Simulation summary

## NbS (space group P3m1), Lu substituting for Nb, 1 in 18
PBEsol results
density of states N(E) averaged over approximately E_F ± 0.4 eV: 0.569 states/eV per atom

## La2InGe (space group Amm2)
PET-OMat-S (machine-learned potential) results
formation energy per atom: -0.7 eV/atom

## NbW2MoSe8 (space group Cm), neutral Nb-on-W antisite (site 2 of 2), 24-atom cell
r2SCAN+D3(BJ) results
average outward relaxation of the first-neighbor shell around the defect: 0.032 angstrom
largest displacement magnitude among host-lattice atoms: 0.035 angstrom

## GaInN3Sc (space group Cm, no. 8), neutral gallium self-interstitial (Ga_i), 36-atom supercell, referenced to the pure elements
MS0 results
remark: doubtful: it includes the strain energy of another functional's geometry
E_f: 4.6 eV

## MgS (space group Pmmn, no. 59), bismuth incorporated on the magnesium sublattice (Bi_Mg) (site 2 of 2), site fraction 1/24
HSE06 results
remark: doubtful: the result may have an error that comes from the set-up or the analysis
largest single-site spin moment (m_max): 0.314 Bohr magnetons

## Al4PtRh3 (space group P4/mmm, no. 123), neutral platinum on the aluminum site (Pt_Al) (next to 8 Rh), 32-atom supercell, referenced to the pure elements
PBEsol results
E_f: 2.5 eV

## Ca5Ga3 (space group Fmmm, no. 69)
r2SCAN+SOC results
remark: doubtful: the average over energy may be far from the value at the Fermi level itself, and can even change the other way
density of states N(E) averaged over approximately E_F ± 0.4 eV: 0.742 states/eV per atom

## Ba3O9Ru2Zr (space group P63/mmc, no. 194), tungsten incorporated on the ruthenium sublattice (W_Ru), site fraction 1/4
LDA results
density of states N(E) averaged over approximately E_F ± 0.4 eV: 0.356 states/eV per atom

## Pd3Te (space group I-4, no. 82), (110) surface plane, 14.4 Å thick film
r2SCAN-L results
density of states N(E) averaged over approximately E_F ± 0.2 eV: 0.441 states/eV per atom

## GeMn2SiY, film, in (100) orientation,, t ≈ 8 Å, outermost Mn atoms replaced with Re
LDA results
density of states N(E) averaged over approximately E_F ± 0.2 eV: 0.830 states/eV per atom

## NbRu4Ti3 (space group P4/mmm, no. 123), (110) surface plane, 4.3 Å thick film
HSE06 results
remark: doubtful: it includes the strain energy of another functional's geometry
γ_surf: 2.6 J m-2

## ZrGaAl (space group Pnma), neutral Al-on-Zr antisite, 24-atom cell
r²SCAN results
average outward relaxation of the first-neighbor shell around the defect: 0.001 angstrom
largest displacement magnitude among host-lattice atoms: 0.101 angstrom

## Cl2K (space group C2/m, no. 12)
MACE-MPA-0 (machine-learned potential) results
volume: 35 Å³ per atom

## ordered Hf0.75Ti0.25S2 (space group P2, no. 3), bismuth incorporated on the hafnium sublattice (Bi_Hf) (site 2 of 3), site fraction 1/6
r²SCAN results
lattice parameter a: 5.716 angstrom
cell parameter along the b axis: 7.209 angstrom
unit-cell edge length c: 6.366 angstrom
average bond length at the dopant site (6 nearest neighbors): 2.726 angstrom
ΔV/V (per-atom volumes): 2.539 %

## O6TiV3 (space group R3m, no. 160), magnesium incorporated on the vanadium sublattice (Mg_V) (site 1 of 3), site fraction 1/9
PBEsol results
remark: doubtful
spin polarization around the Fermi energy: 22.57 %
net spin magnetization integrated over the cell: 1.441 Bohr magnetons

## Ba3O9SrTa2 (space group P-3m1, no. 164)
PBEsol results
formation energy per atom: -3.1 eV/atom

## Hf3S2SeTe3 (space group P31m, no. 157)
optB88-vdW results
density of states N(E) averaged over approximately E_F ± 0.2 eV: 0.137 states/eV per atom
G_Hill: 20.86 GPa
modulus of elasticity (Hill average): 51.74 GPa
second-order elastic constant C11: 102.8 GPa
second-order elastic constant C12: 21.96 GPa
second-order elastic constant C13: 12.33 GPa

## Au5Pd4 (space group Immm, no. 71)
PBEsol results
bulk modulus: 189 GPa

## In9Rh2 (space group P21/c, no. 14), (001) surface plane, 4.8 Å thick film
HSE06 results
density of states N(E) averaged over approximately E_F ± 0.2 eV: 0.428 states/eV per atom

## PtSe3TaTe (space group Cm, no. 8), freestanding sheet, N = 2 layers
r2SCAN+SOC results
remark: doubtful
work function: 4.3 eV

## Ba3LaS4 (space group P2/c, no. 13)
r²SCAN results
density of states N(E) averaged over approximately E_F ± 0.4 eV: 0.305 states/eV per atom

## GaK (space group Pnma, no. 62), neutral gallium-site vacancy (V_Ga), periodic cell with 32 atoms
HSE06 results
calculated energy of the lowest unoccupied state relative to the highest occupied state: 0.000 eV

## PbSnSSe (space group Cm), Br substituting for S (site 1 of 2), 1 in 9
optPBE-vdW results
remark: doubtful: it includes the strain energy of another functional's geometry
substitution energy E_sub: -0.1 eV

## NaBeP (space group P63/mmc), (11-20) surface, 9.2 Å film
SOGGA results
ionization potential: 4.7 eV